Calculated properties

NiCu3O6 (space group P21/c); r²SCAN+U; theoretical band gap 0.25 eV
Nb3Al4O13F (space group P3); hybrid DFT (HSE06); theoretical band gap 4.92 eV
PbSnPo2 (space group R-3m); HSE06 with spin-orbit coupling; theoretical band gap 0.06 eV
TaSbO5 (space group Cc), no spin; r²SCAN+rVV10; theoretical band gap 3.17 eV
GaNiFe2 (space group P4/nmm); DFT (r2SCAN); theoretical band gap 0.00 eV
cadmium telluride (CdTe) (space group R-3); r²SCAN+rVV10; theoretical band gap 1.35 eV; vs lab value: CdTe (zinc blende, F-43m): band gap 1.5 eV
WInN3 (space group P21); hybrid DFT (HSE06); theoretical band gap 3.36 eV
TiHfS6 (space group P-1); an optimally tuned hybrid with spin-orbit coupling; theoretical band gap 1.51 eV
Si2O3NH (space group R3m); r²SCAN+rVV10; theoretical band gap 5.31 eV
TcScO4 (space group I41md); hybrid DFT (HSE06); theoretical band gap 0.33 eV
ScLiSi (space group F-43m); hybrid DFT (HSE06); theoretical band gap 1.07 eV
yttrium orthovanadate (YVO4) (space group P4/nbm); hybrid DFT (HSE06); theoretical band gap 3.76 eV; vs lab value: YVO4 (I41/amd): band gap 3.7 eV (phosphor host, Eu activated)